Computed values

According to r2SCAN, Ti₂TaMo₄ [R3̄m, No. 166] has a share of sunlight that a flat surface absorbs of 35 %, a plasmonic quality −ε1/ε2 at 633 nm of 0.14, a reflectance at 633 nm of 62 %, a transmittance of daylight through a film 10 nm thick of 17 %, a contrast of the reflectance between polarisations at 633 nm of 7 points and a ratio of the second-greatest to the greatest of the three principal plasma energies of 0.89.

At the r2SCAN level, Li₄PdH₄ [I4/mmm, No. 139] shows a volume of 9.1 Å³/atom.